DFT results

Compound	Space group	observed	Functional	Highest LO frequency of the IR-active modes [cm-1]
rhombohedral ordered GeTe0.75Se0.25	R3m	-	r²SCAN and r²SCAN+rVV10	184
monoclinic C12H10MnN2O6	C2/c	-	r²SCAN+rVV10 and HSE06	3479
monoclinic ordered LaIn0.5Al0.5O3	P2_1/c	-	r2SCAN meta-GGA	671
CsBiF6	R-3	-	r2SCAN meta-GGA	578
triclinic bismuth magnesium oxide Bi4MgO8	P-1	-	r2SCAN meta-GGA	600
triclinic lanthanum yttrium oxide La3Y13O24	P1	-	r2SCAN meta-GGA	605
orthorhombic Pr2SiO4Te	-	-	r2SCAN meta-GGA	953
tetragonal C10H6CaN4O4	I4_1/amd	-	r²SCAN and r²SCAN+rVV10	3193
MgTe	R-3m	MgTe (phase not stated): zone-centre LO phonon = 292 cm⁻¹ (300 K, Raman spectroscopy)	r²SCAN and r²SCAN+rVV10	298
monoclinic barium scandium fluoride BaSc2F8	C2	-	r2SCAN meta-GGA	633
trigonal RhSi2O(PO4)3	P321	-	r2SCAN meta-GGA	1289
weberite-type Gd3NbO7	C222_1	-	DFT (PBEsol)	831